Calculated properties

Crystal, Space group, System, Theory, E_vac − E_F [eV]
RhNi3(111) surface, Pm-3m, 6.2 Å slab, rVV10, 5.24